DFT results

ordered Sr$_2$Cu$_2$Te$_{0.5}$S$_{0.5}$Se$_2$ [P$\bar{1}$] / MS2 / computed energy band gap 1.14 eV
MnIrCoSn [F-43m], -1% uniaxial strain along [110] / DFT (PBEsol) / computed energy band gap 0.00 eV
CoNiCu6 [P4/mmm] / DFT (PBEsol) / computed energy band gap 0.00 eV
CrGa [P4/nmm] / r2SCAN meta-GGA / computed energy band gap 0.00 eV
Nb$_2$Pt$_2$S$_{10}$V [P$\bar{3}$m1] / HSE06+D3(BJ) / computed energy band gap 0.00 eV
Pt$_2$SSe$_5$V [P3m1], (10$\bar{1}$0)-layered antiferromagnetic order / HSE06 hybrid DFT / computed energy band gap 0.00 eV
AsSc$_6$Sn$_2$ [P$\bar{6}$2m] / r²SCAN+SOC / computed energy band gap 0.00 eV
AgAlInLiS$_4$ [I$\bar{4}$], +2.25% [001]/[100] shear strain / GW (G₀W₀@HSE06) / computed energy band gap 3.55 eV
ordered Hg$_{0.5}$Cd$_{0.5}$Se$_{0.5}$Te$_{0.5}$ [Pmm2], Pmm2 configuration, 67% heteroatomic pairs / HSE06 hybrid DFT / computed energy band gap 0.52 eV
Mg2Pb2S2TeSe [Pm, monoclinic] / SOGGA11-X / computed energy band gap 3.46 eV
Sc4Se [Cmce] / WC / computed energy band gap 0.00 eV
MoCo3NiSi7 [Pmm2] / r2SCAN meta-GGA / computed energy band gap 0.00 eV
MoNb$_3$Ru$_2$ [P4/mmm], (001) in-plane biaxial strain of -1% / revTPSS / computed energy band gap 0.00 eV
Ta$_4$W$_5$ [C2/m] / AM05 / computed energy band gap 0.00 eV
CsHSn [P2$_1$/m] / HSE06 hybrid DFT / computed energy band gap 1.00 eV
NbMn2Te6 [C2/m], +1.6% biaxial strain in the (010) plane, other dimensions held / HSE06 hybrid DFT / computed energy band gap 0.00 eV